Calculated properties

Within r2SCAN, WTi2VS8 [Cmm2] (+2.4% biaxial strain in the (001) plane) is found to have a lattice constant a of 8.391 Å, a lattice constant b of 8.472 Å, a lattice constant c of 6.547 Å, a density of 4.188 g/cm³, a mean distance to the nearest neighbour of 2.340 Å and a shortest distance from Ti to its first shell of neighbours of 2.355 Å. Within PBE, Ga2Ca [P6/mmm] (started as P6/mmm) (remark: doubtful: it includes the strain energy of another functional's geometry) is found to have an energy relative to the R-3m structure of -132.2 meV/atom. Within PET-OMat-S (machine-learned potential), CoRhRu [Imm2] is found to have a formation energy of 0.1 eV/atom. Pt6FeMn [P4/mmm] was studied in PET-OMat-S (machine-learned potential), where its formation energy equals -0.3 eV/atom. cubic perovskite CdCsF3 (+3.6% shear strain between [001] and [110]) was studied in GW (G0W0 from PBE), where its theoretical band gap equals 5.9 eV. AlGa5Sb6 [Cm] was studied in PBEsol (remark: doubtful: the gap is so narrow that the bands may be inverted), where its hole mass (harmonic mean over directions) equals 0.042 m_e. Ni2FeMn [P4/mmm] (-3% biaxial strain in the (001) plane) was studied in PBEsol, where its volume equals 10 Å³/atom. CsRbClI [P4mm] was studied in GW (G0W0 from LDA), where its theoretical band gap equals 6.4 eV.